DFT results

transition-state theory on ωB97M-V//r2SCAN+rVV10 run on amorphous SiO₂ with 4.1 OH/nm², AlCl3 adsorbed, 1.45 nm² slab cell, gas phase at 10 Pa (remark: not checked against measurements; one patch of a glass that a learned potential made; the reference surface relaxed to a lower form; the slab has a lower form) finished: log10 of the equilibrium fractional coverage by the intact molecule, ignoring reactions (250 °C) = 0.0